First-principles data

Formula & Space group & Case & experimental value & Method & Result \\
\hline
VCo$_3$B$_2$ & P6/mmm & without spin polarization & - & r2SCAN & volumetric mass density 7.42 g/cm3; E$_{coh}$ 5.33 eV atom⁻¹; density of states at the Fermi energy 0.69 per eV per atom \\
LiMn$_2$(PO$_4$)$_2$ & C2 & - & - & r²SCAN+U & volumetric mass density 3.03 g/cm3; energy relative to competing phases 91 meV/atom \\
vacancy-ordered double perovskite cesium hexachlorostannate & - & - & - & r2SCAN & volumetric mass density 3.44 g/cm3; E$_{coh}$ 3.18 eV atom⁻¹ \\
cubic double perovskite Sr$_2$MgTeO$_6$ & - & - & - & r2SCAN & volumetric mass density 5.65 g/cm3; energy relative to competing phases -59 meV/atom; E$_{coh}$ 5.01 eV atom⁻¹ \\
P$_4$Se$_5$S & Cm & - & - & vdW-DF3-opt2 & volumetric mass density 3.70 g/cm3; energy relative to competing phases 40 meV/atom \\
ZrZnAl2 & P4/mmm & - & - & r2SCAN & volumetric mass density 5.23 g/cm3; energy relative to competing phases -17 meV/atom; E$_{coh}$ 4.10 eV atom⁻¹; density of states at the Fermi energy 0.23 per eV per atom \\
TiNb2Al & I4/mmm & - & - & r2SCAN & volumetric mass density 6.29 g/cm3; E$_{coh}$ 5.50 eV atom⁻¹; density of states at the Fermi energy 0.89 per eV per atom \\
Tl$_3$GaF$_6$ & C2/c & - & - & PBE & volumetric mass density 6.93 g/cm3; energy relative to competing phases -19 meV/atom; E$_{coh}$ 3.72 eV atom⁻¹ \\
Bi2MoO6 & Cmce & - & Bi2MoO6 (γ'', orthorhombic, metastable): density = 7.85 g/cm³ (X-ray density) & r2SCAN & volumetric mass density 8.41 g/cm3; energy relative to competing phases 59 meV/atom; E$_{coh}$ 4.71 eV atom⁻¹ \\
La$_2$UO$_6$ & Immm & - & - & r2SCAN & volumetric mass density 7.99 g/cm3; energy relative to competing phases -63 meV/atom; E$_{coh}$ 7.05 eV atom⁻¹ \\
gold(I) bromide & Cmme & - & AuBr (phase not stated): density = 7.9 g/cm³ & r²SCAN+D4 & volumetric mass density 8.16 g/cm3 \\
Os$_2$Si$_3$C & I-4m2 & - & - & r2SCAN & volumetric mass density 10.92 g/cm3; energy relative to competing phases 463 meV/atom; E$_{coh}$ 6.22 eV atom⁻¹; density of states at the Fermi energy 0.19 per eV per atom \\